First-principles data

A neutral tantalum vacancy defect (Vac_Ta) in Ta₂NbIr [No. 131] (32-atom cell) was studied in r²SCAN, where its density of states within about 0.4 eV of the Fermi energy equals 0.616 states/eV per atom.
CaPdO₃ [No. 182] was studied in SevenNet-0 (machine-learned potential), where its volume per atom equals 13.9 Å³/atom.
A neutral Bi-on-Ac antisite in Na2AcBiSe4 [P2/m] (32-atom cell) was studied in r²SCAN, where its mean radial displacement of the defect's first coordination shell (positive outward) equals -0.113 Å and its greatest distance moved by any host atom equals 0.129 Å.
Within r²SCAN, the (010) face of ScWN₃ [No. 11] (6.9 Å film) is found to have a calculated VBM–CBM gap of 1.57 eV.
An antimony substitutional on tellurium (Sb_Te) in Ti₃S₅Te [No. 156] (1 in 4) was studied in r²SCAN+D3(BJ), where its cell parameter a equals 3.439 Å, its lattice constant c equals 17.78 Å, its average nearest-neighbor distance at the 3-coordinate dopant site equals 2.876 Å and its lattice volume change on a per-atom basis equals -0.427 %.
HfTiPt2Se6Te2 [P1] was studied in rVV10 (remark: doubtful: it relaxed to a cell whose proportions differ from the given one's by over 8%), where its volume per atom equals 25.1 Å³/atom.
KMg₃ZnBi₃ [No. 160] was studied in HSE06 (remark: doubtful: it includes the strain energy of another functional's geometry), where its KMg₄Bi₃–KZn₄Bi₃ mixing energy (R3̄m endmembers as reference) equals 9.555 meV/atom.
Within PET-OMat-S (machine-learned potential), Hf₃Pd₃BiSb₂ [No. 189] is found to have an elastic stiffness constant C44 of 49.36 GPa, a max. Γ phonon freq. (computed cell) of 203.3 1/cm and a Poisson's ratio νH in the Hill approximation of 0.432.
RbPbAs [P63mc] was studied in r²SCAN, where its cell parameter a equals 4.347 Å and its lattice constant c equals 13.06 Å.
Within MACE-MPA-0 (machine-learned potential), a cadmium substitutional on lithium (Cd_Li) in LiLaC₂N₄ [No. 11] (1 in 4) is found to have a substitutional energy of 2.86 eV.
Bi substituting for Si (6-fold site) in Pt2Si3 [P63/mmc] (4.17% Bi) was studied in HSE06, where its density of states within about 0.4 eV of the Fermi energy equals 0.253 states/eV per atom.
A selenium substitutional on iodine (Se_I) in RbSr₂O₆I [No. 148] (1 in 4) was studied in PBEsol, where its substitutional energy equals 1.00 eV.
The (001) face of Al₅Se₈ [No. 216] (15.6 Å film) was studied in r²SCAN, where its γ_surf equals 0.12 J m-2.
Within LDA, a neutral nitrogen vacancy defect (Vac_N) in AgNO₃ [No. 167] (30-atom cell, from the pure elements) (remark: doubtful: it includes the strain energy of another functional's geometry) is found to have an E_form of 3.11 eV.
Within PET-OMat-S (machine-learned potential), the (11-20) surface of CrIr [P-6m2] (4.0 Å film) is found to have a γ_surf of 2.77 J m-2.
A zirconium substitutional on hafnium (Zr_Hf) (next to 6 Au and 4 Rh) in Hf₂RhAu₃ [No. 99] (1 in 8) was studied in HSE06, where its density of states within about 0.4 eV of the Fermi energy equals 0.340 states/eV per atom.
A neutral hafnium vacancy defect (Vac_Hf) in a sheet of Hf₂SnS₆ (36-atom cell) was studied in HISS, where its calculated maximum bandgap in the neighbourhood of the Fermi energy equals 2.080 eV and its calculated E_LUMO − E_HOMO equals 2.080 eV.
Within PET-OMat-S (machine-learned potential), Pb₅GeSe₆ [No. 189] is found to have a volume per atom of 29.0 Å³/atom.
An indium substitutional on gallium (In_Ga) (site 2 of 3) in Sr₂AgGa₄Ge₃ [No. 21] (1 in 12) was studied in PBEsol, where its density of states within about 0.4 eV of the Fermi energy equals 0.319 states/eV per atom.
Within r²SCAN, a neutral silver vacancy defect (Vac_Ag) (7-fold site) in Sr₇Pd₂Ag₂ [No. 44] (33-atom cell, from the pure elements) is found to have an E_form of 0.51 eV.
Within PBEsol, the (112̄0) face of C40 TiSi₂ (8.6 Å film) is found to have a γ_surf of 2.05 J m-2.
Se substituting for F in LaSF [P-6m2] (1 in 18) was studied in MS1 (remark: doubtful: it includes the strain energy of another functional's geometry), where its substitutional energy equals 7.16 eV.
Within r²SCAN, Ag₅BiTe₆ [No. 12] is found to have a formation energy per atom of -0.06 eV per atom.
Within HSE06, the (100) face of GdCuOSe [No. 129] (5.8 Å film) is found to have a magnetization M of 1.75 μB per atom.